We ran PET-OMat-S (machine-learned potential) on a neutral iron-on-nickel antisite defect (Fe<sub>Ni</sub>) (site 1 of 3) in Fe<sub>3</sub>CoNi<sub>8</sub> in Cmmm (24-atom cell, chemical potentials of the pure elements) and found that its formation energy is 0.24 eV.
We ran rVV10 on a (100)-oriented slab of Rh<sub>3</sub>Sn<sub>4</sub> (approximately 12 Å thick, with Cu on the outermost Rh sites) and found that its density of states within about 0.2 eV of the Fermi level is 0.607 states/eV per atom.
We ran r²SCAN on a neutral arsenic vacancy (V<sub>As</sub>) in SrAl<sub>2</sub>As<sub>2</sub> in P6<sub>3</sub>/mmc (periodic cell with 40 atoms) (remark: doubtful: the moment doesn't fit the electron count, so bands are partly filled on this k-mesh) and found that its net spin moment of the cell is 0.864 μB and its largest spin moment on one atom is 0.041 μB.
We ran r²SCAN on a neutral zirconium-on-iodine antisite defect (Zr<sub>I</sub>) (3-fold site) in Zr<sub>6</sub>BI<sub>12</sub> in R-3 (periodic cell with 38 atoms) and found that its mean outward shift of the defect site's first shell of neighbours is -0.126 Å and its largest shift of a host atom is 0.238 Å.
When the (0001) Nb<sub>3</sub>N<sub>2</sub> surface in R-3c (t<sub>film</sub> = 10.3 Å) is calculated with HISS, the calculated band gap is 0.00 eV.
When WAlO<sub>4</sub> in I4<sub>1</sub>/a is calculated with r²SCAN, the calculated band gap is 0.00 eV.
We ran WC on the (10-10) NaRhS<sub>2</sub> surface in P-3m1 (t<sub>film</sub> = 9.3 Å) (remark: doubtful: it includes the strain energy of another functional's geometry) and found that its surface energy is 0.81 J/m².
We ran PBEsol on the (10-10) SrCaGe surface in P-62m (t<sub>film</sub> = 20.8 Å) and found that its calculated band gap is 0.00 eV.
We ran GAM on niobium on the scandium site (Nb<sub>Sc</sub>) in ScRhIn<sub>5</sub> in P4/mmm (substitution level 1/4) and found that its density of states within about 0.4 eV of the Fermi level is 0.404 states/eV per atom.
We ran r²SCAN on arsenic on the silicon site (As<sub>Si</sub>) (5-fold site) in Ba<sub>2</sub>Al<sub>4</sub>Si<sub>3</sub>Ge in C222 (substitution level 1/9) and found that its lattice constant a is 6.657 Å, its lattice constant b is 6.761 Å, its lattice constant c is 9.969 Å, its mean distance from the doped site to its 5 nearest neighbours is 2.757 Å and its change in volume per atom is 0.806 %.
We ran HSE06 on mitrofanovite Pt<sub>3</sub>Te<sub>4</sub> in R-3m and found that its density of states within about 0.4 eV of the Fermi level is 0.264 states/eV per atom.
We ran PBEsol on Hf<sub>3</sub>FeRh<sub>2</sub> in P4/mmm and found that its bulk modulus is 179 GPa.